* CH4 adsorbed on bare hexagonal La2O3(0001), coverage 0.83 per nm², intact: ωB97M-V//r²SCAN+rVV10 binding energy to the surface (negative if bound) -0.22 eV
* amorphous HfO2 with 6.7 F per nm², with adsorbed HCl, 0.84 intact molecules per nm²: HSE06-D3//r²SCAN+rVV10 (remark: not checked against measurements; one small patch, and a learned potential made the glass; the surface is metastable, as it has a lower form; at best metastable, as a reacted form is lower in r2SCAN+rVV10) binding energy to the surface (negative if bound) -0.56 eV
* AlEt3 adsorbed on bare NiSi(010), in the setting Pnma, whose b is the shortest axis, 0.89 intact molecules per nm²: vdW-DF2 (remark: not checked against measurements; the thin slab distorts; counts from the monomer, though the vapour can be largely dimers; the surface is metastable, as it has a lower form; at best metastable, as a reacted form is lower in r2SCAN+rVV10) binding energy to the surface (negative if bound) -0.50 eV
* 3-hexyne adsorbed on Si(100)-(2×1), with one H on each dimer atom, 0.85 intact molecules per nm²: rev-vdW-DF2//r²SCAN+rVV10 (remark: not checked against measurements; at best metastable, as a reacted form is lower in r2SCAN+rVV10) binding energy to the surface (negative if bound) -0.37 eV
* tBuNH2 adsorbed on bare W(110), 0.88 intact molecules per nm²: rev-vdW-DF2 (remark: the same calculation in r2SCAN+rVV10 missed its lab check) binding energy to the surface (negative if bound) -1.41 eV
* CO adsorbed on Rh(111) precovered with 9.9 O per nm², 1.01 nm² cell: rev-vdW-DF2 (remark: this method missed its lab check on clean surfaces; the layer rearranges into a higher form than its reference, and a lower one may exist; the search may have missed a lower arrangement of the layer) ΔE_ads (negative for stable adsorption) -1.21 eV, coverage-induced change in adsorption energy from the clean surface (positive if weaker) 0.89 eV
* GeCl4 adsorbate on a hydroxylated α-Al2O3(0001) surface with a bridging OH coverage of 15.3 per nm², 0.73 intact molecules per nm²: ωB97M-V//r²SCAN+rVV10 (remark: not checked against measurements) binding energy to the surface (negative if bound) -0.53 eV
* H2S adsorbed on GaN(0001), with H on three in four of the top Ga atoms, 0.95 intact molecules per nm²: ωB97M-V//r²SCAN+rVV10 (remark: not checked against measurements; the slab has an unscreened polarization field) binding energy to the surface (negative if bound) -1.24 eV
* BF3 on amorphous Si3N4 bearing NH2 and NH at 4.3 and 4.3 per nm², respectively, 0.86 intact molecules per nm²: RPBE-D3//r²SCAN+rVV10 (remark: not checked against measurements; one small patch, and a learned potential made the glass; the surface is metastable, as it has a lower form) binding energy to the surface (negative if bound) -1.44 eV
* Co(EtCp)2 adsorbed on α-cristobalite SiO2(101) with 4.9 single silanols per nm², coverage 0.61 per nm², intact: ωB97M-V//r²SCAN+rVV10 (remark: the same calculation in r2SCAN+rVV10 missed its lab check) binding energy to the surface (negative if bound) -0.95 eV
* PH3/cubic TaN(100) adsorption system (bare surface, distorted), 0.65 intact molecules per nm²: r²SCAN+rVV10 (remark: this method missed its lab check; the thin slab distorts; the surface is metastable, as it has a lower form) binding energy to the surface (negative if bound) -1.00 eV
* SiH(NMe2)3 adsorbed on TiN(111), with a full layer of NH in the places of the next N, 1.08 intact molecules per nm²: r²SCAN+rVV10 (remark: not checked against measurements; an idealized termination) binding energy to the surface (negative if bound) -0.69 eV